Simulation summary

## Np₂Rh₂Al in P4/mbm
optPBE-vdW results
volume: 20 Å³ per atom